Q: What does a mean-field microkinetic model on optB88-vdW//rev-vdW-DF2 (worse than guessing on published processes) give for iridium thermal ALD on Ir(111), precursor Ir(CH2CHCH2)3, second reactant O2, third reactant H2 (doses: 10 Pa for 2 s then 100 Pa for 10 s then 100 Pa for 10 s, with 5 s purges) (remark: this model missed its lab check; the precursor already loosens a ligand as it lands; the model has no sink for the precursor's carbon, so any that stays limits growth; no growth of Ir; that may be false, as this functional puts deposition too far uphill)?
A: The net GPC (Ir, 100 °C) is 0.032 atoms/nm².